Calculated properties

Task: estimate the B3LYP-D4/C-PCM result for the second transition state in the aqueous cleavage of the Ti-O bond of Ti(OH)3-OSi(OH)3 (a cluster model of a silicate of Ti) by H3PO4 (3 further explicit waters, etchant at 1 mol/L, a path on which the metal first binds the new group; at this point: H transfer).
Answer: Ti–O_LG distance (LG: leaving group) 2.048 Å and magnitude of the unstable-mode frequency 495 1/cm